DFT results

## Bi$_{2}$Zr$_{6}$Sb in P-62m, #189, 121Sb nuclear gamma resonance (NGR) spectrum
r²SCAN results
chemical isomer shift of antimony with respect to InSb: 2.38 mm/s
Sb quadrupole interaction eQV_zz: 3.73 mm/s
principal EFG component V$_{zz}$ at the Sb site: -8.51 ×10²¹ V/m²
η$_{Q}$(Sb): 0.00

## TaTlKBr$_{6}$ in P-31c, #163
r2SCAN+rVV10 results
K 3p orbital occupancy per atom: 6.0
centre of gravity of the occupied K 3p states with respect to the top of the valence band: -14.43 eV
Tl 6s orbital occupancy per atom: 2.0
centre of gravity of the occupied Tl 6s states with respect to the top of the valence band: -5.20 eV
Tl 6p orbital occupancy per atom: 0.8
Ta 5d orbital occupancy per atom: 3.5

## Pd$_{9}$FeNb$_{2}$ in P4/mmm, #123
r²SCAN results
theoretical energy gap: 0.00 eV

## BaErCuTe2Se in Cmcm
r2SCAN+rVV10 results
electron m* (∥ a): 0.27 m0
electron effective mass along [010]: 0.61 m0
effective mass of electrons along the crystallographic c axis: 0.74 m0

## Cu$_{6}$La$_{3}$Ba$_{3}$O$_{14}$ in Fmm2, #42
r²SCAN results
formation enthalpy: -2.13 eV/atom

## Sn$_{4}$La$_{5}$ in C2/m, #12
r²SCAN results
density of electronic states at ε$_{F}$: 0.58 per eV per atom

## Ba$_{2}$CsBr$_{5}$ in P2$_{1}$/c, #14
r2SCAN+rVV10 results
effective mass of electrons: 0.75 m0

## Fe$_{13}$Si$_{2}$ in P-1, #2
r²SCAN results
volume per atom: 11.5 A^3/atom

## BeHgO$_{2}$ in I-42d, #122
r²SCAN results
density-of-states mass of conduction electrons: 0.28 m0
conduction band effective density of states N$_{c}$ at 300 K: 3.8e+18 cm^-3
ΔE to next CB: 4.80 eV
valence-band hole effective mass: 2.2 m0
hole DOS effective mass: 6.5 m0
effective density of states in the valence band at 300 K: 4.2e+20 cm^-3

## Pd2Pt5Cu2 in C2/m
r²SCAN results
average atomic basin volume of palladium from Bader analysis: 14.2 Å3
average atomic basin volume of platinum from Bader analysis: 16.1 Å3
average atomic basin volume of copper from Bader analysis: 10.4 Å3

## PtGeSb in P2$_{1}$/c, #14
r²SCAN results
mean Bader charge on platinum atoms: -0.86 e
mean Bader charge on germanium atoms: 0.42 e
mean Bader charge on antimony atoms: 0.44 e

## AlCuCaSi$_{2}$ in I-4m2, #119
r²SCAN results
average atomic basin volume of calcium from Bader analysis: 13.4 Å3
average atomic basin volume of copper from Bader analysis: 15.8 Å3
average atomic basin volume of aluminum from Bader analysis: 7.5 Å3
average atomic basin volume of silicon from Bader analysis: 24.9 Å3

## Y$_{3}$Cu$_{2}$CmO$_{8}$ in P4mm, #99
r²SCAN results
formation enthalpy: -2.90 eV/atom

## Rh$_{3}$Rb$_{2}$S$_{4}$ in Fmmm, #69
r²SCAN results
maximum spin moment within an atomic sphere: 0.71 μ_B

## C$_{13}$H$_{13}$FN$_{2}$O$_{3}$ in P-1, #2
r2SCAN+rVV10 results
formation enthalpy: -0.25 eV/atom

## RhMn$_{2}$Si in F-43m, #216
r2SCAN with spin–orbit coupling results
magnetocrystalline anisotropy energy per unit volume: 1.28 MJ/m³
magnetocrystalline energy: 0.21 meV per magnetic atom